First-principles data

gallium arsenide, vacancy–Mg defect pair (V(As)–Mg(Ga)), charge +1, spin 1/2, about C3v symmetry, nucleus: As with 4 Ga at 2.44 to 2.47 Å, 6.01 Å from the atom with the most spin, mean of 3 alike by HSE06 hybrid DFT (remark: this charge is never the stable one; not fully relaxed; the isotropic part lacks core polarization; in a test radical the isotropic part was over 25% off the all-electron value) => principal ⁷⁵As hyperfine value (smallest in size) 5.72 MHz, principal ⁷⁵As hyperfine value (middle in size) 5.87 MHz, principal ⁷⁵As hyperfine value (largest in size) 14.2 MHz